Formula, Symmetry, Case, experimental value, Functional, Remark, Result
ordered SnS₀.₂Se₀.₆Te₀.₂, R3m, -, -, PET-OMAD-S (machine-learned potential), without LO-TO splitting, highest Γ-point phonon frequency 194 cm⁻¹
YTa₃Al₈, R3m, -, -, hybrid DFT (HSE06), -, calculated band gap 0.0 eV
Ba5TeSe4, Immm, -, -, MACE-MPA-0 (machine-learned potential), -, ΔE_f -2.0 eV atom⁻¹
NaMoCl6, R-3, -, -, PET-OMat-S (machine-learned potential), -, ΔE_f -1.3 eV atom⁻¹
stannite copper cadmium tin sulfide, -, -, band gap 1.39 eV (tetragonal), HISS, -, calculated minimum direct energy gap 1.813 eV
ordered In₀.₇₅Al₀.₂₅P₀.₅As₀.₅, R3m, -, -, DFT-PBEsol, -, calculated minimum direct energy gap 0.472 eV
InAuI₂, C2/m, -0.5% uniaxial strain along [100], -, hybrid DFT (HSE06), -, "calculated minimum direct energy gap 1.985 eV; E_strain 0.006 meV per atom; σ (uniaxial, tension positive) -0.011 GPa"
Zr₃RhZn₃Ge₂, P6̄2m, -, -, DFT (r2SCAN), -, density of states N(E) averaged over approximately E_F ± 0.2 eV 0.290 states/eV per atom
Cu₂CdGeS₃Se, Cm, -, -, LC-ωPBE, -, calculated minimum direct energy gap 6.217 eV
Tl₂ZrCl₄IBr, Cm, +1.5% biaxial strain in the (001) plane, -, DFT (r2SCAN), without LO-TO splitting, highest Γ-point phonon frequency 304 cm⁻¹
PbSnSeS, Pmm2, "+3% biaxial strain in the (100) plane, other dimensions held", -, r2SCAN+rVV10+SOC, -, E_strain 14.53 meV per atom; avg. in-plane stress (+ = tension) 2.579 GPa
ordered BaSn₀.₅Ge₀.₅, Amm2, -, -, DFT (r2SCAN), -, cell volume per atom 37 A^3/atom
ordered Mg₀.₆Zn₀.₄Te, I4̄m2, -, -, r2SCAN+rVV10, -, ΔE_f -0.8 eV atom⁻¹
HfTa₂W₃, P3̄m1, -, -, PET-OMat-S (machine-learned potential), -, elastic constant C44 54.37 GPa; VRH Poisson's ratio 0.386; isotropic aggregate V_P 4.023 km s⁻¹; transverse sound velocity v_t of the polycrystalline aggregate 1.737 km s⁻¹; θ_D from elastic constants 225.1 K
gallium nitride, P4₂/mnm, at 8 GPa, "GaN (hexagonal, P63mc) at ambient pressure: band gap 3.4 eV", GW (G0W0 from HSE06), -, calculated minimum direct energy gap 3.885 eV
MoCo2, Immm, -, -, DFT-PBEsol, -, lowest zone-center optical phonon frequency (negative if imaginary) 150.1 cm⁻¹
TaW2Mo, Imm2, -, -, DFT-PBEsol, "doubtful: differences from other cells or methods may come from unequal k-meshes, smearings or other settings; without LO-TO splitting", highest Γ-point phonon frequency 249 cm⁻¹
ordered Mg₀.₇₅Zn₀.₂₅Te, P4̄3m, -, -, hybrid DFT (HSE06), -, calculated band gap 2.8 eV
CdZn₅STe₄Se, Cm, -, -, DFT-PBEsol, -, harmonic mean of the directional hole effective masses 0.236 m_e; Hill shear modulus 22.57 GPa; Young's modulus (Voigt–Reuss–Hill average) 59.26 GPa; highest zone-center phonon frequency of the computed cell 295.4 cm⁻¹; mixing energy relative to CdZn₅SSe₅ and CdZn₅STe₅ in the Cm structure 9.756 meV per atom; VRH Poisson's ratio 0.313
NiSbSe, Pmn2₁, -, -, DFT (LDA), -, density of states N(E) averaged over approximately E_F ± 0.2 eV 0.555 states/eV per atom
Sr₂MnSnO₆, I4/m, -1.2% biaxial strain in the (001) plane, -, r2SCAN+rVV10, -, cell volume per atom 12 A^3/atom
HfTi₂NbN₄, P3m1, -, -, DFT (LDA), -, cell volume per atom 10 A^3/atom
Zr2O, P-31m, -, -, DFT (r2SCAN), -, cell volume per atom 16 A^3/atom
Zn3Cd3Se2Te4, P3m1, -, -, hybrid DFT (HSE06), -, ΔE_f -0.6 eV atom⁻¹
CuHg₂InTe₄, Cm, -, -, HISS, -, cell volume per atom 32 A^3/atom
HgTl₂PbBr₄, C2/m, -, -, DFT (r2SCAN), -, smallest first-neighbour distance of thallium 3.199 Å; maximum distance from Tl to its first-shell neighbors 3.523 Å
CsAg₂YCl₆, R3̄, -, -, GW (G0W0 from HSE06), -, calculated band gap 5.9 eV
Ba₃Mg₂As₄, C2/m, -, -, DFT-PBEsol, -, ΔE_f -1.0 eV atom⁻¹
ordered Mg₀.₂Cd₀.₄Zn₀.₄S, Imm2, -, -, DFT (r2SCAN), -, ΔE_f -1.0 eV atom⁻¹
RbCl₂F, P4/mmm, -, -, PET-MAD-S 1.6 (machine-learned potential), -, elastic constant C44 0.62 GPa; VRH Poisson's ratio 0.369
ordered Nb₀.₅Ta₀.₅WMo₂, P4/mmm, -, -, DFT (r2SCAN), -, cell volume per atom 16 A^3/atom
In₂SeCl₄, I4/mmm, -, -, DFT (LDA), doubtful, static dielectric constant κ 21